crystal; symmetry; case; method; result
KLaPo2; R-3m; -; r2SCAN+rVV10; "n(Po 6p) per atom summed over filled states 4.8; centre of gravity of the occupied Po 6p states with respect to the top of the valence band -1.30 eV"
nickel ultraphosphate (NiP₄O₁₁); P2₁/c; -; r2SCAN+U; average nickel spin moment with its induced spin polarisation included 2 μB
RbCoTc2O8; P-3; -; HSE06 hybrid DFT; calculated smallest direct band-gap energy Eg,dir 0.18 eV
PaRh₃H; Pm3̄m; -; r2SCAN meta-GGA; "n(Pa 6d) per atom summed over filled states 3.1; Pa 6d-band center vs. EF (occupied states) -3.49 eV; n(Pa 5f) per atom summed over filled states 1.6; Pa 5f-band center vs. EF (occupied states) -2.34 eV; n(Rh 4d) per atom summed over filled states 8.2; Rh 4d-band center vs. EF (occupied states) -2.86 eV"
Ce(OH)₂Cl; P2₁/m; -; r2SCAN+U; "VB1–VB2 splitting in the spin channel of the VBM 0.00 eV; depth of the opposite-spin valence-band top below the VBM 2.48 eV"
VPd₈Pt₂; C2/m; -; r2SCAN meta-GGA; "magnitude of the V spin magnetic moment with spin-orbit coupling 1.25 μB; magnitude of the Pt spin magnetic moment with spin-orbit coupling 0.14 μB; net spin moment with SOC 0.33 μB per formula unit"
Gd₆RuCl₁₀; P1̄; Gd-155 Moessbauer spectrometry; r2SCAN+rVV10; average Mössbauer isomer shift (IS) referenced to a source in a matrix of SmPd₃ 0.54 mm/s
IrPd₃Al₄; P4/mmm; -; r2SCAN meta-GGA; "Re εr at 633 nm wavelength -5.7; imaginary part of the relative permittivity at 633 nm 6.5"